SrAg2SiF8 [P2/m]; HSE06; theoretical minimum direct band gap: 4.08 eV; theoretical SOC-corrected band gap: 4.04 eV
CsPb₂VBr₈ [P1̄]; r2SCAN+U+rVV10; ΔHf: -1.22 eV per atom